Q: What does HSE06 give for BeZnSi2As4 (I-4)?
A: The theoretical minimum direct band gap is 1.76 eV and the theoretical energy gap including spin-orbit interaction is 1.65 eV.

Q: What does r²SCAN give for Nb<sub>4</sub>TiSr<sub>3</sub>O<sub>15</sub> (Pc, monoclinic)?
A: The clamped-ion permittivity ε<sub>∞</sub> computed with the r2SCAN functional is 4.92.

Task: estimate the r2SCAN with independent particles and HSE06's gap, at 589 nm result for β-Ge<sub>3</sub>N<sub>4</sub> (P6<sub>3</sub>/m, hexagonal).
Answer: double refraction at 589 nm (if that is longer than the direct-gap wavelength) 0.027 and refractive index n at 589 nm (below the direct band gap) 2.13

Q: What does r²SCAN give for HfMnCuS<sub>4</sub> (Imma, orthorhombic)?
A: The absorption length at 30.4 nm (TDDFT) is 25.0 nm, the absorption length at 58.4 nm (TDDFT) is 13.0 nm, the TDDFT reflectance at 30.4 nm is 0.47 % and the TDDFT reflectance at 58.4 nm is 13.7 %.

Task: estimate the Boltzmann equation in r2SCAN result for SnHfO<sub>4</sub> (P2/c, monoclinic) (temperature: 300, grain: 20).
Answer: direction-averaged lattice contribution to the thermal conductivity at 300 K from Boltzmann transport theory at the r2SCAN level 16.00 W/m-K, lattice contribution to the thermal conductivity along the least conducting axis at 300 K, calculated by solving the BTE with the r²SCAN functional 13.01 W/m-K, max/min LTC anisotropy at 300 K (DFT-r2SCAN + BTE) 1.39, average phonon linewidth-to-frequency ratio at 300 K from the Boltzmann transport equation with r2SCAN 1.07 %, wave-like tunneling fraction of the lattice thermal conductivity at 300 K from the Boltzmann transport equation with r2SCAN 1.96 % and mean phonon thermal conductivity κ<sub>ph</sub> at 300 K and 20 nm grain size calculated with the r2SCAN functional 5.32 W/m-K

Q: What does r2SCAN+rVV10 give for the (11-22) surface of LiAsF6·3H2O (P63mc)?
A: The γ<sub>surf</sub> is 0.24 J m⁻².

Task: estimate the r2SCAN+rVV10 result for In<sub>9</sub>Rh<sub>4</sub>Sc<sub>11</sub> (Cmmm, orthorhombic).
Answer: modulus of rigidity 48 GPa and elastic modulus (E) 121 GPa

Q: What does r²SCAN give for Ag<sub>8</sub>Cu (I4/mmm, tetragonal)?
A: The heat of formation is 0.03 eV per atom.

Q: What does HSE06 give for thortveitite-type Ca2As2O7 (C2/m)?
A: The heat of formation is -2.16 eV per atom.

Task: estimate the PBEsol+U, on the structure from r2SCAN+U result for Ni<sub>2</sub>Nd<sub>3</sub>SrO<sub>8</sub> (Amm2, orthorhombic).
Answer: high-frequency dielectric constant ε<sub>∞</sub> 9.61

Q: What does r²SCAN give for CrB<sub>4</sub> (Pnnm, orthorhombic)?
A: The modulus of rigidity is 280 GPa and the elastic modulus (E) is 632 GPa.

Q: What does r2SCAN+rVV10 give for VPaO<sub>5</sub> (C2/c, monoclinic)?
A: The average volume per atom is 16.0 Å³ per atom.